AlH3(N(CH3)3) adsorbed on Al-terminated Al3Ti(110) precovered with 3.6 CH3CH(CH3)O per nm², cell cross-section 1.4 nm^2
functional: rev-vdW-DF2
remark: the layer rearranges into a higher form than its reference, and a lower one may exist
max. Al-H bond length (adsorbate): 1.85 angstrom